Q: What does r²SCAN+rVV10 give for hydroxylated monoclinic ZrO2 (001) surface with 7.5 bridging OH/nm², after uptake of 0.9 HCl/nm² (1.07 nm^2 surface supercell) (remark: from a provisional projection)?
A: The pre-modification mean ICOHP of the back bonds to O that survive, at surface Zr that becomes bonded to 1 added Cl is -4.60 eV and the bond-averaged ICOHP for intact back bonds from surface Zr with 1 added Cl to neighboring O, after modification is -4.14 eV.